DFT results

- Cu3VSe2S2 in #35: r²SCAN with spin-orbit coupling band gap with spin-orbit coupling in r2SCAN 1.03 eV
- sphalerite zinc telluride: r²SCAN with spin-orbit coupling band gap with spin-orbit coupling in r2SCAN 1.60 eV; vs expt.: band gap 2.26 eV (298 K)